Computed values

Q: What does rev-vdW-DF2 give for a nanosheet of CoH$_{2}$O$_{2}$ [P-3m1] (1L nanosheet)?
A: The WF is 2.23 eV.

Task: estimate the rev-vdW-DF2 result for AlAs$_{3}$Ga$_{2}$(100) [Imm2] (10.1 Å slab).
Answer: IP 5.21 eV

Q: What does PBEsol give for F$_{6}$K$_{2}$Ti(10-10) [P-3m1] (19.8 Å slab)?
A: The electron affinity χ is 2.50 eV.

Task: estimate the r²SCAN result for ZnCd3Ge2Si2O12 [P1].
Answer: CBM effective mass 0.26 m_e

Q: What does PBEsol give for a nanosheet of MoSe$_{3}$Te$_{3}$W$_{2}$ (remark: doubtful)?
A: The electron affinity χ is 3.98 eV.

Task: estimate the r2SCAN+rVV10 result for CdZn3S3Se [R3m].
Answer: ΔH$_{f}$ -0.90 eV per atom

Task: estimate the PBE result for B$_\text{C}$ in CHf$_{2}$N$_{2}$Zr [P3m1] (1 in every 4 substituted).
Answer: electronic density of states near the Fermi level (within about 0.4 eV) 0.260 states/eV per atom

Task: estimate the PBEsol result for a neutral Ru vacancy in RuAl [R-3m] (under -1.5% of biaxial strain in the (111) plane, 32-atom cell, Ru-rich).
Answer: defect formation enthalpy ΔH$_{f}$ 1.60 eV